Calculated properties

vdW-DF2 gives YTiPtPd in F-43m, no. 216 a lowest zone-center optical phonon frequency (negative if imaginary) of 50.09 cm^-1.